First-principles data

Formula & Space group & System & Method & Remark & Result & experiment \\
\hline
HfSnO4 & Cmmm & +0.5% uniaxial strain along [001] & PET-OMat-S (machine-learned potential) & - & lowest optical phonon frequency at Γ (imaginary shown as negative) 77.65 cm^-1 & - \\
ScInGa$_2$S$_6$ (scandium indium gallium sulfide) & R3 & - & SevenNet-0 (machine-learned potential) & - & lowest optical phonon frequency at Γ (imaginary shown as negative) 57.01 cm^-1 & - \\
wurtzite InN & P6$_3$mc & +1% biaxial strain in the (10-10) plane & GFN1-xTB (tight binding) & - & lowest optical phonon frequency at Γ (imaginary shown as negative) 68.48 cm^-1 & - \\
ScAl3O6 & R3 & +1.2% uniaxial strain along [0001] & DFT-PBEsol & - & lowest optical phonon frequency at Γ (imaginary shown as negative) 238.1 cm^-1 & - \\
intermetallic RhNiAl$_2$ & P4/mmm & +1.2% uniaxial strain along [001] & DFT-PBE & - & lowest optical phonon frequency at Γ (imaginary shown as negative) 143.0 cm^-1 & - \\
Ga$_2$Al$_2$SiO$_8$ & C2/m & - & DFT (r2SCAN) & - & lowest optical phonon frequency at Γ (imaginary shown as negative) 163.3 cm^-1; ⟨ε$_∞$⟩ 3.166; direction-averaged n(0) 1.779 & - \\
CdZnSe$_2$ (cadmium zinc selenide) & R3m & - & PET-MAD-S 1.6 (machine-learned potential) & - & lowest optical phonon frequency at Γ (imaginary shown as negative) 42.70 cm^-1 & - \\
BAlP$_2$ & R3m & - & DFT-PBEsol & - & lowest optical phonon frequency at Γ (imaginary shown as negative) 128.7 cm^-1; ⟨ε$_∞$⟩ 9.934 & - \\
MoWS4 & P-6m2 & +1% biaxial strain in the (0001) plane & PET-OMat-S+D3(BJ) (machine-learned potential) & - & lowest optical phonon frequency at Γ (imaginary shown as negative) 25.74 cm^-1 & - \\
marcasite-type RuAs$_2$ & Pnnm & - & PW91 & - & lowest optical phonon frequency at Γ (imaginary shown as negative) 125.1 cm^-1 & - \\
CdI2-type SnSe$_2$ & - & -2% uniaxial strain along [1-100] & PBE+D3(BJ) & - & lowest optical phonon frequency at Γ (imaginary shown as negative) 121.8 cm^-1 & - \\
8H-ZnS & - & +4.5% uniaxial strain along [0001] & DFT (r2SCAN) & - & lowest optical phonon frequency at Γ (imaginary shown as negative) 33.82 cm^-1; ⟨ε$_∞$⟩ 5.454; direction-averaged n(0) 2.336 & unstrained ZnS (zincblende, F-43m): electronic permittivity 5; unstrained ZnS (β, F-43m): refractive index 2.3 (300 K) \\
Bi2Te2S & R3m & - & PBE+D3(BJ) & - & lowest optical phonon frequency at Γ (imaginary shown as negative) 41.93 cm^-1 & - \\
GaAl$_4$As$_5$ (gallium aluminum arsenide) & R3m & - & PET-OMat-S (machine-learned potential) & - & lowest optical phonon frequency at Γ (imaginary shown as negative) 47.71 cm^-1 & - \\
intermetallic BaAl$_4$ & I4/mmm & +3% biaxial strain in the (001) plane & DFT (LDA) & - & lowest optical phonon frequency at Γ (imaginary shown as negative) 60.13 cm^-1 & - \\
intermetallic YNiBi & F-43m & on the lattice of YPtBi & DFT (r2SCAN) & doubtful: the smearing may have much effect on the result & lowest optical phonon frequency at Γ (imaginary shown as negative) 108.8 cm^-1 & - \\
La$_2$SSe$_2$ & P-6m2 & -1.5% biaxial strain in the (10-10) plane, other dimensions held & DFT-PBE & - & lowest optical phonon frequency at Γ (imaginary shown as negative) -65.38 cm^-1; ⟨ε$_∞$⟩ 6.018; direction-averaged n(0) 2.453 & - \\
intermetallic TaRu$_2$Al & P4/mmm & - & vdW-DF-C09 & - & lowest optical phonon frequency at Γ (imaginary shown as negative) 139.5 cm^-1 & - \\
ZrGeSi$_4$N$_8$ & Pm & - & GFN1-xTB (tight binding) & - & lowest optical phonon frequency at Γ (imaginary shown as negative) 74.91 cm^-1 & - \\
TiSiO$_4$ & I4$_1$md & - & SevenNet-l3i5 (machine-learned potential) & - & lowest optical phonon frequency at Γ (imaginary shown as negative) 122.4 cm^-1 & - \\
Si$_5$C$_3$ & P-43m & - & DFT (r2SCAN) & - & lowest optical phonon frequency at Γ (imaginary shown as negative) 263.9 cm^-1 & - \\
HfMoZrWO$_8$ & P2 & - & CHGNet 0.3.0 (machine-learned potential) & - & lowest optical phonon frequency at Γ (imaginary shown as negative) -152.1 cm^-1 & - \\
W$_2$CrO$_9$ (tungsten chromium oxide) & Cmmm & - & PET-OMat-S (machine-learned potential) & - & lowest optical phonon frequency at Γ (imaginary shown as negative) -419.2 cm^-1 & - \\
CdZnSSe & P3m1 & -2.4% uniaxial strain along [0001] & DFT-PBEsol & - & lowest optical phonon frequency at Γ (imaginary shown as negative) 38.52 cm^-1 & - \\